{"compound": "Sc6AsP2Sb2Bi", "space_group": "C2/m", "method": "rMS-RPBEl", "remark": "doubtful: it includes the strain energy of another functional's geometry", "energy of mixing from Sc6As3Sb2Bi and Sc6P3Sb2Bi in the C2/m structure [meV/atom]": 2.995}
{"compound": "LiScTi2O6", "space_group": "R3", "system": "neutral Sc-on-Li antisite, 40-atom cell, from the pure elements", "method": "r²SCAN+D3(BJ)", "remark": "doubtful: it includes the strain energy of another functional's geometry", "formation energy [eV]": -1.8}
{"compound": "TaNbN2", "space_group": "P3m1, trigonal", "method": "LDA", "remark": "doubtful: it includes the strain energy of another functional's geometry", "formation energy [eV per atom]": -1.5}
{"compound": "K2NiF4-type Ca2SiO4", "system": "(100) surface, 8.9 Å thick layer", "method": "HSE06", "theoretical band gap [eV]": 3.6}
{"compound": "Pt3S3TeSe2", "space_group": "Cm, monoclinic", "method": "r²SCAN+D3(BJ)", "volume [Å³ per atom]": 21}
{"compound": "CrSiTe3", "space_group": "R-3, rhombohedral", "system": "boron substituting for silicon, 1 in every 6 substituted", "method": "HSE06", "remark": "doubtful: the moment doesn't fit the electron count, so bands are partly filled on this k-mesh", "theoretical gap between filled and empty levels [eV]": 0.000, "net spin moment of the cell [μB]": 17.5, "largest spin moment on one atom [μB]": 3.443}
{"compound": "Y3Sc3P2As3Sb", "space_group": "Cm, monoclinic", "method": "HISS+SOC", "density of states within about 0.4 eV of the Fermi level [states/eV per atom]": 0.068}
{"compound": "Ba5Sr4Mg", "space_group": "P4/mmm, tetragonal", "system": "(101) surface, 12.9 Å thick layer", "method": "HSE06", "remark": "doubtful: it includes the strain energy of another functional's geometry", "surface energy [J/m²]": 0.4}
{"compound": "Sc3RuGa2Al3", "space_group": "P-62m", "system": "(10-10) surface, 11.4 Å film", "method": "PBEsol", "work function [eV]": 3.7}
{"compound": "Pd7Cu2", "space_group": "C2/m", "method": "optPBE-vdW", "volume [Å³ per atom]": 15}
{"compound": "BeSnSb2", "space_group": "I-42d, tetragonal", "system": "(110) surface, 19.2 Å thick layer", "method": "r2SCAN", "ionization energy [eV]": 4.7}
{"compound": "RbBaBr3", "space_group": "Pmmn, orthorhombic", "system": "(100) surface, 4.9 Å thick layer", "method": "PBEsol+D3(BJ)", "ionization energy [eV]": 5.6}